{"compound": "atomic Si adsorbed on Si-terminated tetragonal WSi2(112) precovered with 12.1 O per nm²", "system": "1.24 nm² cell", "method": "r2SCAN+rVV10//rev-vdW-DF2", "remark": "the same calculation in rev-vdW-DF2 missed its lab check on clean surfaces; the surface itself rearranges; the layer rearranges into a higher form than its reference, and a lower one may exist; may include a further rebuilding of the surface", "ΔE_form (ref. SiH4(g) and H2(g)) [eV]": 0.12, "adsorption energy difference from the bare surface (positive if weaker) [eV]": 0.18}
{"compound": "oxygen interstitial close to the amorphous HfO2/amorphous InGaZnO4 interface", "system": "6.9 Å into the amorphous InGaZnO4 from interface 2, bonded to 1 In + 1 O + 1 Zn at charge 0, bonded to 1 Ga + 3 Zn at charge -2, Fermi level at the VBM of amorphous InGaZnO4, against O2 molecules", "method": "HISS", "remark": "one site in one model; includes a wider rearrangement of the stack; the defect moves or rebonds away from this site; not converged with the cell's size; its depth differs with its charge; not checked against measurements", "defect formation energy E_f for q = -2 [eV]": 5.15}
{"compound": "interstitial O near the interface of amorphous HfO2 on amorphous InGa3Zn2O8", "system": "0.0 Å into the amorphous HfO2 from interface 2, bonded to 2 O at charge +2, bonded to 2 Hf + 1 In + 1 Zn at charge -2, Fermi level at the VBM of amorphous InGa3Zn2O8, against O2 molecules", "method": "HSE06", "remark": "one site in one model; the defect moves or rebonds away from this site; not checked against measurements", "defect formation energy E_f for q = 0 [eV]": 0.62}
{"compound": "BH2 adsorbate on Ir(111) precovered with acetylacetonate (acac) at an areal density of 3.1 nm⁻²", "system": "1.61 nm² cell, acac: acetylacetonate", "method": "r2SCAN+rVV10//rev-vdW-DF2", "remark": "the same calculation in rev-vdW-DF2 missed its lab check on clean surfaces; the layer rearranges into a lower form than its reference; an adsorbed state may be short-lived; the layer has a lower arrangement that the search missed; the search may have missed a lower arrangement of the layer", "ΔE_form (ref. BH3(g) and H2(g)) [eV]": -2.09}
{"compound": "AlF2 on aluminum-terminated D0₂₃-structured ZrAl3(110)", "method": "rev-vdW-DF2", "remark": "this method missed its lab check", "formation energy relative to Al(s), HF(g) and H2(g) [eV]": -3.83}
{"compound": "O interstitial near the SiO2–Si(111) interface", "system": "5.6 Å deep into amorphous SiO2 (interface 2), Q = 0 bonded to 2 Si, Q = -2 bonded to 2 Si, Fermi level at the Si valence band maximum, with respect to O2 molecules", "method": "r2SCAN", "remark": "one site in one model; the defect moves or rebonds away from this site; not checked against measurements", "defect formation energy E_f for q = 0 [eV]": 1.35, "defect formation energy E_f for q = -1 [eV]": 1.14}
{"compound": "SiH2I adsorbed on Si-terminated NbSi2(10-12) precovered with 6.5 Br per nm²", "system": "1.53 nm² cell", "method": "RPBE//rev-vdW-DF2", "remark": "the same calculation in rev-vdW-DF2 missed its lab check on clean surfaces; the surface itself rearranges; the layer rearranges into a higher form than its reference, and a lower one may exist", "formation energy relative to SiH4(g), HI(g) and H2(g) [eV]": 0.36}
{"compound": "interstitial oxygen in amorphous gallium zinc oxide (Ga:Zn = 2:1)", "system": "mean over sites, EF = E_CBM, vs. ½O2", "method": "HSE06 (relaxed in HSE06)", "remark": "a learned potential made the glass; not checked against measurements, and a related check on crystals missed", "E^f (q = 0) [eV]": 1.09, "E^f (q = -1) [eV]": -0.18, "E^f (q = -2) [eV]": -2.18}
{"compound": "Cl_O in low-density a-InGaZnO4 (5.24 g/cm³)", "system": "O position with first-shell Ga at 1.86, 1.90 Å and Zn at 2.03, 2.27 Å in the undefected host, EF at the CB minimum, (1/2)Cl2 and (1/2)O2 as energy references", "method": "HSE06", "remark": "a learned potential made the glass; not checked against measurements; one site in one model; it settled at another place or with other bonds; includes a lasting rearrangement of the glass", "E^f (q = +1) [eV]": 1.63}
{"compound": "adsorbed SiH3 on Si-terminated NiSi2(111) carrying 13.0 pre-adsorbed Ni per nm²", "system": "slab area 1.15 × 10⁻¹⁴ cm² per cell", "method": "optB88-vdW//rev-vdW-DF2", "remark": "the same calculation in rev-vdW-DF2 missed its lab check on clean surfaces", "ΔE_form (ref. SiH4(g) and H2(g)) [eV]": -1.60, "adsorption energy difference from the bare surface (positive if weaker) [eV]": -0.93}
{"compound": "oxygen vacancy near the a-La2O3/a-HfO2 interface", "system": "distance to interface 2 = 4.1 Å, in a-HfO2, Hf coordination number 3, EF − E_VBM(a-La2O3) = 0, μ from the O2 molecule", "method": "HSE06", "remark": "one site in one model; a nearby site is lower; a lower state of another sort isn't counted; a lower structure may be missing; not checked against measurements", "defect formation energy E_f for q = +2 [eV]": 0.41}
{"compound": "interstitial O near the interface of amorphous HfO2 on amorphous Al2O3", "system": "1.5 Å into the amorphous Al2O3 from interface 1, bonded to 2 O at charge +2, bonded to 2 Al + 1 Hf at charge -2, Fermi level at the VBM of amorphous HfO2, against O2 molecules", "method": "HISS", "remark": "one site in one model; not checked against measurements", "defect formation energy E_f for q = +2 [eV]": -0.76, "defect formation energy E_f for q = +1 [eV]": -0.24, "defect formation energy E_f for q = 0 [eV]": 0.26}